formula & case & functional & remark & C_Q(¹⁷O) [MHz] \\
\hline
amorphous InGaZnO$_{4}$ with a low mass density of 5.24 g cm⁻³ & O atom (bonded to 1 In, 1 Ga and 1 Zn; 2.99 Å from the defect) at interstitial H (charge -1; as a hydroxyl; nearest metals Zn at 2.4 Å, Zn at 2.4 Å, Ga at 2.6 Å, In at 2.9 Å and In at 3.5 Å) & HSE06 on r2SCAN geometries & such values missed their lab check; a learned potential made the glass; it may ionize in a larger cell; metals trap two of the electrons, and in HSE06 such forms are almost never as stable as charge +1 & 4.49 \\
amorphous In-Ga-Zn-O (In:Ga:Zn = 3:2:1) & O atom (bonded to 3 In and 1 Ga; 3.02 Å from the defect) at an O vacancy holding two H (charge +2; as one H on metal and a hydroxyl; the missing O was bonded to 2 In, 1 Ga and 1 Zn; nearest metals Ga at 1.9 Å, Zn at 2.4 Å, In at 2.7 Å, In at 3.0 Å and In at 3.7 Å) & HSE06 on r2SCAN geometries & such values missed their lab check; a learned potential made the glass; the sign means little, as η is near 1 & -2.78 \\